B3LYP-D4/C-PCM gives the second transition state (TS2) in the mechanism by which HCl cleaves the Sc–N bond of ScF2(H2O)-NHSc(OH)2(H2O) (a cluster representing ScN) in water (3 further explicit waters, etchant at 1 mol/L, its parts already together, a path on which the metal first binds the new group; at this point: Sc-N breaks and H transfer) a Sc(central)–N(leaving) bond length of 2.862 Å and an abs(ν_imag) of 179 cm^-1.
B3LYP-D4/C-PCM gives the first transition state in the aqueous cleavage of the Sc-N bond of ScF2(H2O)-NHSc(OH)2(H2O) (a cluster model of ScN) by HF with H3O⁺ (3 further explicit waters, etchant at 1 mol/L, its parts already together, a path on which the metal first binds the new group; at this point: Sc-F forms) a Sc(central)–N(leaving) bond length of 2.166 Å, an abs(ν_imag) of 115 cm^-1, a length of the partially formed Sc-F bond of 2.971 Å and an angle of the bond being formed to the leaving-group bond of 92 °.
B3LYP-D4/C-PCM predicts that the intermediate for aqueous cleavage of the Sc-N bond in the ScCl2(H2O)-NHSc(OH)2(H2O) cluster model of ScN by HF in the presence of H3O⁺ (3 further explicit waters, etchant at 1 mol/L, its parts already together, a path on which the metal first binds the new group; at this point: with the bond whole and a new group other than water on the metal) has a Sc(central)–N(leaving) bond length of 2.194 Å, an interatomic distance between Sc and F in the new bond of 1.977 Å and an angle between the newly formed bond and the leaving-group bond of 102 °.